Simulation summary

crystal & symmetry & case & theory & remark & result \\
\hline
fluorinated monoclinic HfO2(-111), with 18.3 F per nm² & - & C atom (bonded to 3 H and N; one of 4 alike) of intact adsorbed SiMe2(NMe2)2, coverage 0.76 per nm² & HSE06 ΔSCF on r2SCAN+rVV10 geometries & not checked against measurements; the surface is metastable, as it has a lower form; a bond of the surface opens & C 1s binding energy shift relative to C bonded to 3 H and one N in gas-phase SiMe2(NMe2)2 1.92 eV \\
α-cristobalite SiO2(101) with 4.9 Q³ silanols/nm² & - & C atom (in C6H16HfN2; bonded to 3 H and C; one of 2 alike) of the adsorbed product of the step O-H* + O-Hf(NEtMe)3* → (O)2Hf(NEtMe)2* + HNEtMe (earlier: Hf(NEtMe)4 binds at O-H and loses NEtMe as HNEtMe), θ = 0.61 nm⁻² & HSE06 ΔSCF on r2SCAN+rVV10 geometries & not checked against measurements; the product may have lower forms & C 1s BE shift referenced to C attached to 3 H and one C in TEMAHf vapor 0.04 eV \\
pristine Ru(0001) & - & C atom (bonded to 3 H and N; one of 2 alike) of intact adsorbed HNMe2, θ = 0.99 nm⁻² & PBEsol ΔSCF on r2SCAN+rVV10 geometries & not checked against measurements & core-level C 1s binding-energy shift (relative to C bonded to 3 H and N in gaseous HNMe2, after adding the adsorbate-free surface's work function) -0.80 eV \\
bare TiN(100) & - & C atom (bonded to H and 2 N; C-N 1.32 to 1.34 Å) of intact adsorbed 1,2,4-triazole, coverage 0.86 per nm² & RPBE ΔSCF on r2SCAN+rVV10 geometries & not checked against measurements; a charge-transfer final state, so the main line may lie higher & core-level C 1s binding-energy shift (relative to C bonded to H and 2 N in gaseous triazole, 1.32 and 1.34 Å from its heavy neighbours, after adding the adsorbate-free surface's work function) -3.36 eV \\
4H-SiC & - & defect pair of a C-site vacancy and the H interstitial, 4H polytype, charge +3, on the C site with 4 Si at 1.89 Å, atom: C with 4 Si at 1.82 to 1.94 Å, 3.1 Å from the defect & r2SCAN ΔSCF & such values missed their lab check & C 1s XPS chemical shift vs. the equivalent site in the defect-free crystal 1.45 eV; C 1s core-level binding energy shift relative to the average over C sites in the perfect crystal 1.48 eV; initial-state contribution to the C 1s core-level shift relative to the same site in the perfect crystal 1.55 eV; final-state term of the C 1s CLS (referenced to the equivalent site in the defect-free bulk) -0.10 eV \\
Si(100)(2×1) with 0.5 ML OH and 0.5 ML H paired on each dimer, with OH confined to one side of the row & - & C atom (bonded to 3 H and C; one of 3 alike) of intact adsorbed GaEt3, θ = 0.85 nm⁻² & HSE06 ΔSCF on r2SCAN+rVV10 geometries & not checked against measurements & C 1s BE shift from TEGa vapor (reference atom: C bonded to 3 H and C) -1.54 eV \\
pristine Mo(110) & - & C atom (in C5H5Ru; bonded to H, 2 C and Ru; one of 5 alike) of the adsorbed product of the step RuCp2 → Ru(C5H5)* + C5H5*, θ = 0.89 nm⁻² & r2SCAN ΔSCF on r2SCAN+rVV10 geometries & not checked against measurements; the product may have lower forms & binding-energy shift ΔEB of the C 1s level from that of C bound to H, 2 C and Ru in gaseous Cp2Ru after addition of the adsorbate-free surface's work function φ -1.00 eV; initial-state part of the C 1s shift (relative to C bonded to H, 2 C and Ru in gaseous RuCp2, after adding the adsorbate-free surface's work function) 1.07 eV; final-state (screening) part of the C 1s shift (relative to C bonded to H, 2 C and Ru in gaseous RuCp2, after adding the adsorbate-free surface's work function) -2.07 eV \\
hydroxylated α-Al2O3(0001) (15.3 bridging OH/nm²) & - & C atom (in C2H6Al; bonded to 3 H and Al; one of 2 alike) of the adsorbed product of the step O-SiMe3* + AlMe3 → O-AlMe2* + SiMe4 (earlier: SiMe3(NMe2) binds at O-H and loses NMe2 as HNMe2), θ = 0.73 nm⁻² & r2SCAN ΔSCF on r2SCAN+rVV10 geometries & not checked against measurements; the product may have lower forms & C 1s XPS chemical shift vs. gas-phase Al(CH3)3 (its C bonded to 3 H and Al) -1.84 eV; initial-state contribution to the C 1s core-level shift relative to C bonded to 3 H and Al in gas-phase AlMe3 -0.96 eV; final-state (screening) part of the C 1s shift (relative to C bonded to 3 H and Al in gaseous AlMe3) -0.88 eV \\
bare amorphous InGaZnO4 substrate & - & C atom (bonded to 3 H and C) of intact adsorbed EtSH, θ = 0.86 nm⁻² & r2SCAN ΔSCF on r2SCAN+rVV10 geometries & not checked against measurements; one small patch, and a learned potential made the glass; at best metastable, as a reacted form is lower & C 1s CLS (reference: C bonded to 3 H and C in gas-phase C2H5SH) -0.36 eV; initial-state part of the C 1s shift (relative to C bonded to 3 H and C in gaseous EtSH) 0.70 eV; final-state (screening) part of the C 1s shift (relative to C bonded to 3 H and C in gaseous EtSH) -1.06 eV \\
clean C54-TiSi2(001) & - & C atom (in C4H10Ga; bonded to 2 H, C and Ga, and to Ti of the surface) of reacted GaEt3 (split into C4H10Ga (on Si and Ti) and C2H5 (on Si and Ti)), θ = 0.64 nm⁻² & r2SCAN ΔSCF on r2SCAN+rVV10 geometries & not checked against measurements; the thin slab distorts; the surface is metastable, as it has a lower form; other products may be lower & core-level C 1s binding-energy shift (relative to C bonded to 2 H, C and Ga in gaseous GaEt3, after adding the adsorbate-free surface's work function) -1.13 eV; initial-state part of the C 1s shift (relative to C bonded to 2 H, C and Ga in gaseous GaEt3, after adding the adsorbate-free surface's work function) 1.27 eV; final-state (screening) part of the C 1s shift (relative to C bonded to 2 H, C and Ga in gaseous GaEt3, after adding the adsorbate-free surface's work function) -2.40 eV \\
C & Fd-3m & Y on C's site, charge -1, atom: C with 3 C at 1.47 Å and 1 Y at 1.99 Å, 2.0 Å from the defect & r2SCAN ΔSCF & such values missed their lab check & ΔBE(C 1s) vs. defect-free bulk -3.75 eV; C 1s initial-state CLS vs. defect-free bulk -3.61 eV; screening contribution to the C 1s binding-energy shift with respect to the pristine crystal -0.14 eV \\
bare RuAl(110) & - & C atom (bonded to 3 H and C; one of 2 alike) of intact adsorbed AlMe2(OiPr), coverage 1.00 per nm² & r2SCAN ΔSCF on r2SCAN+rVV10 geometries & not checked against measurements; at best metastable, as a reacted form is lower & core-level C 1s binding-energy shift (relative to C bonded to 3 H and C in gaseous AlMe2(OiPr), after adding the adsorbate-free surface's work function) -0.92 eV; initial-state part of the C 1s shift (relative to C bonded to 3 H and C in gaseous AlMe2(OiPr), after adding the adsorbate-free surface's work function) 1.58 eV; final-state (screening) part of the C 1s shift (relative to C bonded to 3 H and C in gaseous AlMe2(OiPr), after adding the adsorbate-free surface's work function) -2.50 eV \\
pristine Ir(111) & - & C atom (bonded to 2 C and N, and to Ir of the surface) of intact adsorbed aniline, θ = 0.98 nm⁻² & r2SCAN ΔSCF on r2SCAN+rVV10 geometries & not checked against measurements & core-level C 1s binding-energy shift (relative to C bonded to N and 2 C in gaseous aniline, after adding the adsorbate-free surface's work function) -0.02 eV; initial-state part of the C 1s shift (relative to C bonded to N and 2 C in gaseous aniline, after adding the adsorbate-free surface's work function) 2.95 eV; final-state (screening) part of the C 1s shift (relative to C bonded to N and 2 C in gaseous aniline, after adding the adsorbate-free surface's work function) -2.97 eV \\